The (101) face of HfAgGe₂ (P4/nmm, No. 129) (3.6 Å thick film) was studied in DFT-r2SCAN, where its mean distance to the closest neighbouring atom equals 2.600 Å, its film thickness t from the outermost nuclear positions equals 2.692 Å and its closest atom–atom distance equals 2.470 Å. The (0001) face of IrCu₂ (P-3m1, No. 164) (12.6 Å thick film) was studied in DFT-r2SCAN, where its mean distance to the closest neighbouring atom equals 2.583 Å, its film thickness t from the outermost nuclear positions equals 10.57 Å and its closest atom–atom distance equals 2.504 Å. The (100) face of Nb₈Mo (I4/mmm, No. 139) (9.8 Å thick film) was studied in DFT-r2SCAN, where its mean distance to the closest neighbouring atom equals 2.739 Å, its film thickness t from the outermost nuclear positions equals 7.928 Å and its closest atom–atom distance equals 2.674 Å. The (110) face of CrZn₄ (I4/m, No. 87) (12.6 Å thick film) was studied in DFT-r2SCAN, where its mean distance to the closest neighbouring atom equals 2.602 Å, its film thickness t from the outermost nuclear positions equals 11.41 Å and its closest atom–atom distance equals 2.567 Å. Within DFT-r2SCAN, the (10-10) face of VGaO₃ (P6₃/mmc, No. 194) (8.2 Å thick film) is found to have a mean distance to the closest neighbouring atom of 1.902 Å, a film thickness t from the outermost nuclear positions of 7.433 Å and a closest atom–atom distance of 1.786 Å. Within DFT-r2SCAN, the (110) face of Pt₅Al (P4/mmm, No. 123) (5.9 Å thick film) is found to have a mean distance to the closest neighbouring atom of 2.606 Å, a film thickness t from the outermost nuclear positions of 4.393 Å and a closest atom–atom distance of 2.511 Å. Within DFT-HSE06, the (110) face of Li₂CdGeS₄ (Pmn2₁, No. 31) (10.2 Å thick film) is found to have a mean distance to the closest neighbouring atom of 2.293 Å, a film thickness t from the outermost nuclear positions of 9.334 Å and a closest atom–atom distance of 2.157 Å. A (101) film of LaOBr (about 14 Å thick, with Y for the outermost La) was studied in DFT-PBEsol, where its mean distance to the closest neighbouring atom equals 2.564 Å, its height difference Δz between the highest and lowest atoms equals 12.85 Å and its distance from a substituted site to the nearest host atom in the film equals 2.045 Å.